Calculations on a hexagonal Pd<sub>3</sub>Au<sub>3</sub>Ag(0001) slab (space group P6<sub>3</sub>/m, #176) (slab thickness = 11.7 Å) with r2SCAN+SOC yield a work function φ of 5.23 eV.

Calculations on a (11-20) slab of CaLaPd<sub>4</sub>Ga<sub>2</sub> (thickness ~9 Å, Mg replacing the outermost Ca atoms) with HSE06 yield a work function φ of 3.77 eV.

Calculations on a monoclinic Au<sub>2</sub>Ag<sub>3</sub>In<sub>2</sub>(001) slab (space group C2/m, #12) (slab thickness = 13.1 Å) with r2SCAN+SOC yield a work function φ of 4.24 eV.

Calculations on a rhombohedral Fe<sub>2</sub>CoNi<sub>2</sub>(10-11) slab (space group R-3m, #166) (slab thickness = 4.3 Å) with r2SCAN yield a work function φ of 4.61 eV.